Simulation summary

formula	symmetry	theory	shear modulus of elasticity [GPa]	modulus of elasticity in tension [GPa]
CsBiTe2	No. 166	r²SCAN+rVV10	16	40